Computed values

r2SCAN predicts that orthorhombic LaCoAl$_{4}$ [#51] has a total e–ph coupling constant of 0.19, a relative contribution of the three lowest phonon branches to λ of 27 %, a superconducting T$_{c}$ of 0.00 K, an anisotropic superconducting transition temperature of 0.00 K, a phonon-enhanced Sommerfeld coefficient of 3.0 mJ/(K² mol of formula units) and a N_↑(E$_{F}$) + N_↓(E$_{F}$) of 0.18 per eV per atom.
PBEsol predicts that cubic Laves phase HfFe$_{2}$ has an electron-phonon mass enhancement parameter λ of minority-spin carriers of 0.32 and a transport EPC parameter in the minority spin channel of 0.32.
r2SCAN predicts that tetragonal Hf$_{2}$Ga [#140] has a total e–ph coupling constant of 0.55, a relative contribution of the three lowest phonon branches to λ of 27 %, a superconducting T$_{c}$ of 1.5 K, an anisotropic superconducting transition temperature of 1.7 K, a superconducting transition temperature from the McMillan formula of 1.7 K and an Allen-Dynes superconducting critical temperature of 1.7 K. In the lab, it shows a superconducting temperature of 0.21 K (C16 (Al2Cu type)).
r2SCAN gives tetragonal ThRuSi$_{3}$ [#107] a total e–ph coupling constant of 0.37, a relative contribution of the three lowest phonon branches to λ of 19 %, a superconducting T$_{c}$ of 0.17 K, an anisotropic superconducting transition temperature of 0.21 K, a superconducting transition temperature from the McMillan formula of 0.21 K and an Allen-Dynes superconducting critical temperature of 0.21 K.
r2SCAN predicts that tetragonal Rh$_{2}$ZrIn [#139] has a total e–ph coupling constant of 0.21, a relative contribution of the three lowest phonon branches to λ of 47 %, a superconducting T$_{c}$ of 0.00 K, an anisotropic superconducting transition temperature of 0.00 K, a phonon-enhanced Sommerfeld coefficient of 3.3 mJ/(K² mol of formula units) and a N_↑(E$_{F}$) + N_↓(E$_{F}$) of 0.29 per eV per atom.
r2SCAN gives orthorhombic Sr$_{2}$Rh$_{5}$B$_{4}$ [#69] a total e–ph coupling constant of 0.65, a relative contribution of the three lowest phonon branches to λ of 10 %, a superconducting T$_{c}$ of 6.1 K, an anisotropic superconducting transition temperature of 9.1 K, a superconducting transition temperature from the McMillan formula of 7.1 K and an Allen-Dynes superconducting critical temperature of 7.3 K.
r2SCAN predicts that cubic YSc$_{6}$S$_{8}$ [#225] has a total e–ph coupling constant of 0.43, a relative contribution of the three lowest phonon branches to λ of 6 %, a superconducting T$_{c}$ of 0.69 K, an anisotropic superconducting transition temperature of 0.91 K, a superconducting transition temperature from the McMillan formula of 0.77 K and an Allen-Dynes superconducting critical temperature of 0.78 K.
PBEsol with spin–orbit coupling predicts that BaIr2In9 [P6/mmm] has a total e–ph coupling constant of 0.21, a relative contribution of the three lowest phonon branches to λ of 23 %, a superconducting T$_{c}$ of 0.00 K, an anisotropic superconducting transition temperature of 0.00 K, a phonon-enhanced Sommerfeld coefficient of 5.5 mJ/(K² mol of formula units) and a N_↑(E$_{F}$) + N_↓(E$_{F}$) of 0.16 per eV per atom.
r2SCAN gives LaCu [Pnma] a total e–ph coupling constant of 0.46, a relative contribution of the three lowest phonon branches to λ of 30 %, a superconducting T$_{c}$ of 0.37 K, an anisotropic superconducting transition temperature of 0.41 K, a superconducting transition temperature from the McMillan formula of 0.43 K and an Allen-Dynes superconducting critical temperature of 0.44 K.
PBEsol with spin–orbit coupling predicts that monoclinic WMo$_{3}$ [#10] has a total e–ph coupling constant of 0.38, a relative contribution of the three lowest phonon branches to λ of 25 %, a superconducting T$_{c}$ of 0.26 K, an anisotropic superconducting transition temperature of 0.35 K, a superconducting transition temperature from the McMillan formula of 0.29 K and an Allen-Dynes superconducting critical temperature of 0.29 K.
r2SCAN gives orthorhombic Zr$_{3}$CuO [#63] a total e–ph coupling constant of 0.73, a relative contribution of the three lowest phonon branches to λ of 42 %, a superconducting T$_{c}$ of 4.4 K, an anisotropic superconducting transition temperature of 4.6 K, a superconducting transition temperature from the McMillan formula of 4.8 K and an Allen-Dynes superconducting critical temperature of 5.0 K.
PBEsol with spin–orbit coupling gives HfPdAs [P-62m] a total e–ph coupling constant of 0.56, a relative contribution of the three lowest phonon branches to λ of 27 %, a superconducting T$_{c}$ of 1.5 K, an anisotropic superconducting transition temperature of 1.5 K, a superconducting transition temperature from the McMillan formula of 1.7 K and an Allen-Dynes superconducting critical temperature of 1.7 K.
r2SCAN predicts that Sr2Mg3Pd2 [C2/m] has a total e–ph coupling constant of 0.27, a relative contribution of the three lowest phonon branches to λ of 31 %, a superconducting T$_{c}$ of 0.00 K, an anisotropic superconducting transition temperature of 0.00 K, a phonon-enhanced Sommerfeld coefficient of 11 mJ/(K² mol of formula units) and a N_↑(E$_{F}$) + N_↓(E$_{F}$) of 0.53 per eV per atom.
r2SCAN gives cubic ZrCu$_{4}$Ag [#216] a total e–ph coupling constant of 0.48, a relative contribution of the three lowest phonon branches to λ of 23 %, a superconducting T$_{c}$ of 1.0 K, an anisotropic superconducting transition temperature of 1.1 K, a superconducting transition temperature from the McMillan formula of 1.1 K and an Allen-Dynes superconducting critical temperature of 1.2 K.
r2SCAN predicts that Mg3PdAg2 [P4/mmm] has a total e–ph coupling constant of 0.23, a relative contribution of the three lowest phonon branches to λ of 31 %, a superconducting T$_{c}$ of 0.00 K, an anisotropic superconducting transition temperature of 0.00 K, a phonon-enhanced Sommerfeld coefficient of 5.3 mJ/(K² mol of formula units) and a N_↑(E$_{F}$) + N_↓(E$_{F}$) of 0.30 per eV per atom.
r2SCAN gives orthorhombic CaPdIn$_{4}$ [#63] a total e–ph coupling constant of 0.37, a relative contribution of the three lowest phonon branches to λ of 19 %, a superconducting T$_{c}$ of 0.00 K, an anisotropic superconducting transition temperature of 0.10 K, a phonon-enhanced Sommerfeld coefficient of 6.0 mJ/(K² mol of formula units) and a N_↑(E$_{F}$) + N_↓(E$_{F}$) of 0.31 per eV per atom.